We ran r2SCAN on HSE06 geometries on P on Si's site next to Ti on Hf's site in HfSiO4 (space group I41/amd) (charge -3, spin 1, about C1 symmetry, nucleus: Si with 4 O at 1.65 to 1.74 Å and 1 P at 2.33 Å, 3.53 Å from the atom with the most spin) (remark: the isotropic part lacks core polarization) and found that its Fermi-contact hyperfine coupling a for silicon-29 is -6.76 MHz and its axial component b of the ²⁹Si hyperfine tensor (A∥ = a + 2b) is -0.32 MHz.
When the Au–Ga complex (Au_Si–Ga_Si) in diamond cubic Si (space group Fd-3m) (charge -1, spin 1/2, about Cs symmetry, nucleus: Si with 3 Si at 2.34 to 2.37 Å and 1 Ga at 2.39 Å, 4.49 Å from the atom with the most spin, mean of 2 alike) is calculated with DD-PBE0 on HSE06 geometries (remark: the isotropic part lacks core polarization), the Fermi-contact hyperfine coupling a for silicon-29 is -11.2 MHz and the axial component b of the ²⁹Si hyperfine tensor (A∥ = a + 2b) is -2.93 MHz.
We ran DD-PBE0 on HSE06 geometries on the C–Sc complex (C_Si–Sc_Si) in 4H-SiC (space group P63mc) (4H polytype, charge 0, spin 1/2, on the hexagonal site of Si and the quasi-cubic site of Si, about Cs symmetry, nucleus: Si with 4 C at 1.87 to 1.89 Å, 1.87 Å from the atom with the most spin) (remark: the isotropic part lacks core polarization) and found that its Fermi-contact hyperfine coupling a for silicon-29 is 27.1 MHz and its axial component b of the ²⁹Si hyperfine tensor (A∥ = a + 2b) is 0.54 MHz.
When Ag on Si's site in beta-Si3N4 (space group P63/m) (charge -1, spin 1, about Cs symmetry, nucleus: Si with 4 N at 1.69 to 1.74 Å, 3.19 Å from the atom with the most spin, mean of 2 alike) is calculated with DD-PBE0 on HSE06 geometries (remark: the isotropic part lacks core polarization), the Fermi-contact hyperfine coupling a for silicon-29 is 6.46 MHz and the axial component b of the ²⁹Si hyperfine tensor (A∥ = a + 2b) is -0.82 MHz.
We ran DD-PBE0 on HSE06 geometries on a Cr substitutional on Si in sinoite (Si2N2O) (charge +1, spin 1/2, about C1 symmetry, nucleus: Si with 1 O at 1.61 Å and 3 N at 1.71 to 1.77 Å, 3.02 Å from the atom with the most spin) (remark: the isotropic part lacks core polarization) and found that its Fermi-contact hyperfine coupling a for silicon-29 is -26.6 MHz and its axial component b of the ²⁹Si hyperfine tensor (A∥ = a + 2b) is -2.17 MHz.
We ran hybrid DFT (HSE06) on the Hf–Mg complex (Hf_Si–Mg_Si) in α-quartz SiO2 (charge -1, spin 1/2, about C1 symmetry, nucleus: Si with 4 O at 1.61 to 1.62 Å, 3.14 Å from the atom with the most spin) (remark: HSE06, which gave the structure, may spread the hole too far; the isotropic part lacks core polarization) and found that its Fermi-contact hyperfine coupling a for silicon-29 is 0.31 MHz and its axial component b of the ²⁹Si hyperfine tensor (A∥ = a + 2b) is -0.43 MHz.